DFT results

HSE06+D3(BJ) predicts that trigonal HfPbSe3Te (space group P3m1, No. 156) (biaxially strained by +1.6% in the (0001) plane) has a density of states within about 0.2 eV of the Fermi level of 0.091 states/eV per atom, an energy relative to the unstrained cell of 4.657 meV/atom and a mean in-plane stress, positive in tension of 1.681 GPa.
HSE06 predicts that tetragonal NbIr5Al4 (space group P4/mmm, No. 123) has a density of states within about 0.2 eV of the Fermi level of 0.167 states/eV per atom.
HSE06 predicts that bcc V has a density of states within about 0.2 eV of the Fermi level of 1.295 states/eV per atom and a mean Fermi velocity of 5.305 10⁵ m/s.
rVV10 gives monoclinic V3S3SeTe2 (space group Cm, No. 8) a density of states within about 0.2 eV of the Fermi level of 0.454 states/eV per atom, a spin polarisation near the Fermi level of -49.09 % and a largest spin moment on one atom of 0.771 μB.
HISS gives Rb2In2PbSn (space group P4mm) (+5.4% shear strain between [001] and [110]) (remark: doubtful) a density of states within about 0.2 eV of the Fermi level of 0.161 states/eV per atom.
vdW-DF3-opt2 gives YZn2Ga2 (space group I4/mmm) a density of states within about 0.2 eV of the Fermi level of 0.263 states/eV per atom.
r²SCAN predicts that tetragonal MgAgCu2 (space group I4/mmm, No. 139) has a density of states within about 0.2 eV of the Fermi level of 0.283 states/eV per atom, a mean Fermi velocity of 12.04 10⁵ m/s, a Drude plasma energy (mean over directions) of 8.662 eV, a Drude plasma energy (in the basal plane) of 8.594 eV, a Drude plasma energy (along c) of 8.795 eV and a resistivity times mean free path, ρλ (mean over directions) of 7.951 10⁻¹⁶ Ω m².
SCAN gives tetragonal PtPd3 (space group I4/mmm, No. 139) a density of states within about 0.2 eV of the Fermi level of 1.882 states/eV per atom, a mean Fermi velocity of 2.750 10⁵ m/s and an energy relative to the Pm-3m structure of 10.28 meV/atom.
r²SCAN gives monoclinic HfTi4Mn (space group C2/m, No. 12) (biaxially strained by -3.6% in the (001) plane) a density of states within about 0.2 eV of the Fermi level of 0.764 states/eV per atom, an energy relative to the unstrained cell of 37.51 meV/atom and a mean in-plane stress, positive in tension of -10.33 GPa.
rMS-RPBEl gives monoclinic FeNi2Te4 (space group C2/m, No. 12) (biaxially strained by +3% in the (001) plane) a density of states within about 0.2 eV of the Fermi level of 0.700 states/eV per atom.
r²SCAN+rVV10 gives tetragonal Y2CuNi (space group P4/mmm, No. 123) a density of states within about 0.2 eV of the Fermi level of 0.679 states/eV per atom, a Drude plasma energy (mean over directions) of 5.664 eV, a Drude plasma energy (in the basal plane) of 5.729 eV, a Drude plasma energy (along c) of 5.532 eV, a resistivity times mean free path, ρλ (mean over directions) of 8.897 10⁻¹⁶ Ω m² and a resistivity times mean free path, ρλ (in the basal plane) of 8.578 10⁻¹⁶ Ω m².
GGA-PBEsol gives Li2Ga (space group Cmcm) (+2% uniaxial strain along [010]) a density of states within about 0.2 eV of the Fermi level of 0.243 states/eV per atom, an energy relative to the unstrained cell of 0.887 meV/atom and a uniaxial stress, positive in tension of 0.775 GPa.
r²SCAN+D3(BJ)-ATM predicts that cubic Ag7Al (space group Fm-3m, No. 225) has a density of states within about 0.2 eV of the Fermi level of 0.210 states/eV per atom.
r²SCAN+SOC predicts that trigonal CuGaSe2 (space group P3m1, No. 156) has a density of states within about 0.2 eV of the Fermi level of 0.132 states/eV per atom.
r²SCAN predicts that orthorhombic Y2Ni2Si (space group Immm, No. 71) has a density of states within about 0.2 eV of the Fermi level of 0.663 states/eV per atom, a Drude plasma energy (mean over directions) of 3.861 eV and a resistivity times mean free path, ρλ (mean over directions) of 13.47 10⁻¹⁶ Ω m².
LDA predicts that In2BNAs2 (space group Cm) has a density of states within about 0.2 eV of the Fermi level of 0.093 states/eV per atom.
HSEsol predicts that SrCuZn2In (space group Imm2) (on the lattice of SrAgZn2In) has a density of states within about 0.2 eV of the Fermi level of 0.475 states/eV per atom.
PBEsol+SOC gives CoWN2 (space group P63mc) (remark: not the ground state) a density of states within about 0.2 eV of the Fermi level of 0.846 states/eV per atom, a largest spin moment on one atom of 2.116 μB and a largest orbital moment on one atom, in size of 0.159 μB.
r²SCAN gives In4BAs3Sb2 (space group Cm) a density of states within about 0.2 eV of the Fermi level of 0.066 states/eV per atom.
MS-PBEl predicts that tetragonal TiNbAs (space group P4/nmm, No. 129) has a density of states within about 0.2 eV of the Fermi level of 0.633 states/eV per atom.
LDA+SOC predicts that L12 Ni3Sn (space group Pm-3m, No. 221) has a density of states within about 0.2 eV of the Fermi level of 0.691 states/eV per atom.
optPBE-vdW predicts that orthorhombic TaRh2 (space group Cmcm, No. 63) has a density of states within about 0.2 eV of the Fermi level of 0.832 states/eV per atom.
revTPSS gives In2S2Te (space group Immm) a density of states within about 0.2 eV of the Fermi level of 0.226 states/eV per atom.
optPBE-vdW gives tetragonal MgScRh (space group I4mm, No. 107) (remark: doubtful) a density of states within about 0.2 eV of the Fermi level of 0.352 states/eV per atom, a mean Fermi velocity of 2.582 10⁵ m/s, a Drude plasma energy (along c) of 2.425 eV and a resistivity times mean free path, ρλ (along c) of 32.24 10⁻¹⁶ Ω m².